First-principles data

Compound; Symmetry; Theory; Reflectance at 58.4 nm by TDDFT [%]; Reflectance at 30.4 nm by TDDFT [%]; Depth of absorption at 58.4 nm by TDDFT [nm]; Depth of absorption at 30.4 nm by TDDFT [nm]
orthorhombic LaAcBeS4; Imma; r²SCAN; 6.1; 0.43; 12.3; 89.1
MnScGaS4; Pnma; r²SCAN; 8.5; 0.30; 18.1; 30.3